Simulation summary

antifluorite Li2S (Fm-3m), (110) surface, 10.1 Å film by PBE -> E_surf 0.51 J m-2
tetragonal RuMoSr₂O₆ (#87), (100) surface, 11.2 Å film by MACE-MPA-0 (machine-learned potential) -> E_surf 1.05 J m-2
rhombohedral Al₂PAs (#160), (11-20) surface, 9.9 Å film by PBEsol -> E_surf 0.88 J m-2
ZrGeTe4 (Cmc21), (110) surface, 11.5 Å film by PBE (remark: doubtful: it includes the strain energy of another functional's geometry) -> E_surf 0.50 J m-2
Pd2Si (P-62m), (10-10) surface, 11.2 Å film by PBEsol -> E_surf 1.74 J m-2
hexagonal Ga₃PAs₂ (#186), (10-10) surface, 10.2 Å film by r2SCAN+D3(BJ) (remark: doubtful: it includes the strain energy of another functional's geometry) -> E_surf 0.81 J m-2
orthorhombic perovskite strontium zirconium trioxide (#62), (001) surface, 11.5 Å film by r2SCAN -> E_surf 1.31 J m-2
tetragonal MoW₂ (#139), (001) surface, 18.9 Å film by EAM (force field) -> E_surf 3.21 J m-2
orthorhombic PdSr₂O₃ (#71), (001) surface, 12.7 Å film by rev-vdW-DF2 -> E_surf 0.82 J m-2
orthorhombic MoTaZr (#65), (010) surface, 6.9 Å film by RPBE (remark: doubtful: it includes the strain energy of another functional's geometry) -> E_surf 1.71 J m-2
rhombohedral AgNi (#166), (10-10) surface, 6.2 Å film by EAM (force field) -> E_surf 1.09 J m-2
rock-salt zirconium(III) nitride (#225), (110) surface, 11.3 Å film by MACE-MPA-0 (machine-learned potential) -> E_surf 2.41 J m-2
Cd3SeTe2 (Imm2), (010) surface, 13.8 Å film by PBE -> E_surf 0.20 J m-2
In2Ga2P3As (R3m), (11-20) surface, 6.1 Å film by PBE+D3 (remark: doubtful: it includes the strain energy of another functional's geometry) -> E_surf 0.75 J m-2
Y2ScAlO6 (P-6m2), (11-20) surface, 5.3 Å film by MACE-MPA-0 (machine-learned potential) -> E_surf 1.07 J m-2
monoclinic Be₂Na₂O₃ (#14), (001) surface, 7.4 Å film by r2SCAN+D3(BJ) -> E_surf 1.18 J m-2
cubic trisodium bismuthide, (110) surface, 8.1 Å film by r2SCAN (remark: doubtful: it includes the strain energy of another functional's geometry) -> E_surf 0.44 J m-2
rhombohedral tetraaluminium tricarbide, (10-11) surface, 8.7 Å film by PBEsol (remark: doubtful: it includes the strain energy of another functional's geometry) -> E_surf 1.74 J m-2
half-Heusler BiCoZr, (110) surface, 6.6 Å film by PBEsol (remark: doubtful: it includes the strain energy of another functional's geometry) -> E_surf 1.69 J m-2
orthorhombic Ni₃Sb, (100) surface, 8.6 Å film by PBE -> E_surf 1.16 J m-2
trigonal Cd₂SSe (#156), (11-20) surface, 8.4 Å film by PET-MAD-S 1.6 (machine-learned potential) -> E_surf 0.35 J m-2
cubic Ga₂RhRu (#225), (110) surface, 4.2 Å film by PBE (remark: doubtful: it includes the strain energy of another functional's geometry) -> E_surf 1.68 J m-2
rhombohedral MnCdS₂ (#160), (11-20) surface, 8.2 Å film by PBE (remark: not the ground state) -> E_surf 0.38 J m-2
HfZrN2 (P-6m2), (11-20) surface, 4.8 Å film by PBEsol (remark: doubtful: it includes the strain energy of another functional's geometry) -> E_surf 2.79 J m-2